[r2SCAN+rVV10 with HSE06 band edges] I4/mmm Ca4Sb2O(001) on P63/mmc BaNiO3(11-20): valence band discontinuity ΔE_v (positive if higher in the film) = 2.60 eV, conduction band discontinuity ΔE_c (positive if higher in the film) = 0.77 eV
[DFT-HSE06] cubic GaAs(100) on top of tetragonal Ga2AsP(001) [zincblende (100)], lattice match 4 (remark: not checked against measurements): valence band discontinuity ΔE_v (positive if higher in the film) = 0.19 eV, conduction band discontinuity ΔE_c (positive if higher in the film) = -0.24 eV
[r2SCAN+rVV10 with HSE06 band edges] tetragonal AlGaAs2(112) [zincblende (110)] on top of tetragonal ZnSnAs2(110), lattice match 3 (remark: not checked against measurements): valence band discontinuity ΔE_v (positive if higher in the film) = -0.42 eV, conduction band discontinuity ΔE_c (positive if higher in the film) = 0.68 eV
[r2SCAN+rVV10 with HSE06 band edges] cubic GaP(110) on top of orthorhombic ScAlN2(110) [wurtzite (10-10)]: valence band discontinuity ΔE_v (positive if higher in the film) = 1.45 eV, conduction band discontinuity ΔE_c (positive if higher in the film) = -0.55 eV
[r2SCAN+rVV10 with HSE06 band edges] cubic CdTe(110) on top of orthorhombic Au2O3(110): valence band discontinuity ΔE_v (positive if higher in the film) = 0.83 eV, conduction band discontinuity ΔE_c (positive if higher in the film) = -0.38 eV
[r2SCAN+rVV10 with HSE06 band edges] orthorhombic In4Se3(010) on top of cubic MgSe(100): valence band discontinuity ΔE_v (positive if higher in the film) = 0.87 eV, conduction band discontinuity ΔE_c (positive if higher in the film) = -1.05 eV
[r2SCAN+rVV10 with HSE06 band edges] orthorhombic Cs2S3(110) on top of monoclinic Ba3P14(011): valence band discontinuity ΔE_v (positive if higher in the film) = 0.50 eV, conduction band discontinuity ΔE_c (positive if higher in the film) = 0.49 eV
[r2SCAN+rVV10 with HSE06 band edges] orthorhombic SrCaGe(001) on top of SiO2(101) (P4_12_12): valence band discontinuity ΔE_v (positive if higher in the film) = 5.25 eV, conduction band discontinuity ΔE_c (positive if higher in the film) = -1.45 eV